DFT results

LiNbN2 in No. 166 by r²SCAN → theoretical minimum direct band gap 1.597 eV
K3Na2Br5 in No. 139 by HSEsol → theoretical minimum direct band gap 5.152 eV
C4H5NO3 in No. 19, P = 1 GPa by r2SCANh → theoretical minimum direct band gap 5.503 eV
GeCl3 in R-3, at 4 GPa by PBEsol0 → theoretical minimum direct band gap 5.747 eV, median ħω of optical transitions 10.94 eV